Formula & Space group & Functional & Result \\
\hline
Ba2BiCoO6 & C2/m, No. 12 & DFT-r2SCAN & maximum local magnetic moment 2.79 μ_B; Js 0.00 T \\
Ag2FeSiS4 & Pc & DFT-r2SCAN & maximum local magnetic moment 3.26 μ_B; Js 0.00 T; energy advantage of parallel spin alignment over the best alternative arrangement -6 meV per magnetic atom \\
RbRu2O5F & I41md & DFT-r2SCAN & V/N 14.6 Å3/atom \\
SrZnIn2Se4 & Cmc2_1, No. 36 & r2SCAN+rVV10 & computed minimum direct band gap 1.25 eV \\